Formula; Case; Theory; Remark; Result
amorphous indium zinc oxide with an atomic In:Zn ratio of 5:1; "In atom (neighbours O at 2.05, 2.08, 2.10, 2.12 and 2.17 Å; nearest metal Zn at 3.13 Å; 2.7 Å from the defect) at an O vacancy (charge +2; the missing O was bonded to 4 In; nearest metals In at 2.3 Å, In at 2.7 Å, In at 2.7 Å, In at 2.8 Å and In at 3.4 Å)"; LAK on r2SCAN geometries; "such values missed their lab check, which had only other elements; a learned potential made the glass"; "quadrupole coupling C_Q of ¹¹⁵In 257 MHz; field-gradient asymmetry η 0.53"
amorphous In-Ga-Zn oxide (In:Ga:Zn = 3:1:1); "In atom (bonded to 6 O; 3.57 Å from the defect) at an O vacancy (charge +2; the missing O was bonded to 2 In and 1 Ga; nearest metals Ga at 1.7 Å, In at 2.1 Å, In at 2.3 Å, In at 3.2 Å and Ga at 3.3 Å)"; HSE06 on r2SCAN geometries; "such values missed their lab check, which had only other elements; a learned potential made the glass; the sign means little, as η is near 1"; quadrupole coupling C_Q of ¹¹⁵In 225 MHz